## (2×2)-O/Ru(0001) (0.25 ML, hcp hollow), surface Ru atom (bonded to 9 Ru, and to C of the adsorbate; 1.1 Å below the adsorbate-free surface's top heavy atom) beside intact adsorbed CpH, at a coverage of 0.99/nm²
r2SCAN+rVV10 results
remark: a bond of the surface opens
min. Ru-Ru bond distance: 2.59 Å
longest Ru–Ru bond length: 2.76 Å
Ru–C(ads) bond length: 2.18 Å